Computed values

GaBP2 (P-4m2) | PBE (remark: doubtful: it includes the strain energy of another functional's geometry) | alloy formation enthalpy from the F-43m parent compounds BP and GaP 230.1 meV per atom